First-principles data

According to PBE0-D3(BJ)//ωB97X-D3(BJ), the gas-phase dissociative electron attachment e⁻ + SiMe3Et → SiMe2Et + CH3⁻ (remark: not checked against measurements) has a thermochemical onset at 0 K of 3.86 eV.
At the r2SCAN-D4//ωB97X-D3(BJ) level, the electron-attachment-induced fragmentation of vapor-phase CH2CHO into C2H3⁻ and neutral O (parent molecule: vinoxy radical) (remark: not checked against measurements) shows a thermochemical onset at 0 K of 5.08 eV.
At the ωB97M-V//ωB97X-D3(BJ) level, the ionizing electron–Mg(NH2)2 collision producing Mg(NH2) + NH2⁺ + 2e in the gas phase (remark: not checked against measurements) shows a thermochemical onset at 0 K of 14.78 eV.
According to r2SCAN-D4//ωB97X-D3(BJ), the gas-phase dissociative ionization e⁻ + BMe2(OH) → BMe2 + OH⁺ + 2 e⁻ (remark: not checked against measurements) has a thermochemical onset at 0 K of 19.11 eV.
According to CCSD(T)//ωB97X-D3(BJ), the gas-phase DEA reaction CHI3 + e⁻ → CHI2 + I⁻ (remark: not checked against measurements) has a thermochemical onset at 0 K of -1.08 eV.
At the ωB97M-V//ωB97X-D3(BJ) level, the gas-phase dissociative electron attachment e⁻ + Si(CH2SiMe3)(OMe)3 → Si(OMe)3⁻ + CH2SiMe3 (remark: not checked against measurements) shows a thermochemical onset at 0 K of 2.78 eV.
According to ωB97M-V//ωB97X-D3(BJ), the gas-phase dissociative electron attachment e⁻ + ZnH(OEt) → Zn(OEt) + H⁻ (remark: not checked against measurements) has a thermochemical onset at 0 K of 2.73 eV.
According to B2GP-PLYP-D3(BJ)//ωB97X-D3(BJ), the gas-phase DEA channel ZrF4(C2H4) + e⁻ → ZrF4⁻ + C2H4 (remark: not checked against measurements) has a thermochemical onset at 0 K of -0.20 eV.
According to B2GP-PLYP-D3(BJ)//ωB97X-D3(BJ), the gas-phase dissociative electron attachment e⁻ + W(CO)4(SMe2) → W(CO)4⁻ + Me2S (remark: not checked against measurements) has a thermochemical onset at 0 K of -0.06 eV.
According to B2GP-PLYP-D3(BJ)//ωB97X-D3(BJ), the gas-phase dissociative electron attachment e⁻ + YCl3(NHMe2) → YCl2(NHMe2) + Cl⁻ (remark: not checked against measurements) has a thermochemical onset at 0 K of 2.26 eV.
According to B2GP-PLYP-D3(BJ)//ωB97X-D3(BJ), the gas-phase dissociative ionization e⁻ + NHEt → C2H5⁺ + NH + 2 e⁻ (parent molecule: ethylaminyl radical) (remark: not checked against measurements) has a thermochemical onset at 0 K of 11.34 eV.
According to B2GP-PLYP-D3(BJ)//ωB97X-D3(BJ), the Cl⁻ + Pd channel in DEA to gaseous PdCl (remark: not checked against measurements) has a thermochemical onset at 0 K of -0.75 eV.
According to ωB97M-V//ωB97X-D3(BJ), the gas-phase DEA reaction YCl3(PH3) + e⁻ → YCl2(PH3) + Cl⁻ (remark: not checked against measurements) has a thermochemical onset at 0 K of 2.18 eV.
According to r2SCAN-D4//ωB97X-D3(BJ), the dipolar dissociation (DD) channel e⁻ + CoF4 → F⁻ + [CoF3]⁺ + e⁻ (gas phase) (remark: not checked against measurements; a ground state's spin is unsure) has a thermochemical onset at 0 K of 11.66 eV.
According to B2GP-PLYP-D3(BJ)//ωB97X-D3(BJ), the gas-phase dissociative electron attachment e⁻ + Sc(NH2)3 → Sc(NH2)2⁻ + NH2 (remark: not checked against measurements) has a thermochemical onset at 0 K of 3.73 eV.
At the r2SCAN-D4//ωB97X-D3(BJ) level, the gas-phase dissociative ionization e⁻ + MoOCl(OMe) → MoOCl + OCH3⁺ (rearranged) + 2 e⁻ (remark: not checked against measurements) shows a thermochemical onset at 0 K of 11.44 eV.
According to ωB97M-V//ωB97X-D3(BJ), the gas-phase dissociative electron attachment e⁻ + ZnEt(SiMe3) → Zn(SiMe3)⁻ + C2H5 (remark: not checked against measurements) has a thermochemical onset at 0 K of 1.86 eV.
According to PBE0-D3(BJ)//ωB97X-D3(BJ), the gas-phase dissociative ionization e⁻ + SbCl2I → SbCl2⁺ + I + 2 e⁻ (remark: not checked against measurements) has a thermochemical onset at 0 K of 10.53 eV.
At the B2GP-PLYP-D3(BJ)//ωB97X-D3(BJ) level, the gas-phase EI fragmentation TaOCl3 + e⁻ → [TaCl3]⁺ + O + 2e⁻ (remark: not checked against measurements) shows a thermochemical onset at 0 K of 15.82 eV.
According to CCSD(T)//ωB97X-D3(BJ), the gas-phase DEA reaction MoO2 + e⁻ → MoO + O⁻ (remark: not checked against measurements; some of this molecule's thresholds have a large triples correction) has a thermochemical onset at 0 K of 5.08 eV.
According to B2GP-PLYP-D3(BJ)//ωB97X-D3(BJ), the ionizing electron–SiH2(OH) collision producing SiH2 + OH⁺ + 2e in the gas phase (remark: not checked against measurements) has a thermochemical onset at 0 K of 17.23 eV.
According to CCSD(T)//ωB97X-D3(BJ), the electron-attachment-induced fragmentation of vapor-phase POF into PO⁻ and neutral F (remark: not checked against measurements) has a thermochemical onset at 0 K of 4.52 eV.
At the CCSD(T)//ωB97X-D3(BJ) level, the ionizing electron–GaH(OH)2 collision producing GaH(OH) + OH⁺ + 2e in the gas phase (remark: not checked against measurements) shows a thermochemical onset at 0 K of 17.49 eV.
According to r2SCAN-D4//ωB97X-D3(BJ), the gas-phase dissociative ionization e⁻ + SnCl2(NMe2) → SnCl(NMe2) + Cl⁺ + 2 e⁻ (remark: not checked against measurements) has a thermochemical onset at 0 K of 15.46 eV.